DFT results

PBEsol ΔSCF on r²SCAN+rVV10 geometries predicts that a C atom (in C3H9O3Si; bonded to 3 H and O) of the adsorbed product of the step O-SiMe3* + O3 → O-SiMe2(OOOMe)* (earlier: SiMe3(NMe2) binds at O-H and loses NMe2 as HNMe2) on (101)-oriented α-cristobalite SiO₂ with a single-silanol surface concentration of 4.9 × 10¹⁴ cm⁻² (at a coverage of 0.61/nm²) (remark: not checked against measurements; the product may have lower forms) has a C 1s BE shift referenced to C attached to 3 H and one Si in TMSDMA vapor of 2.65 eV.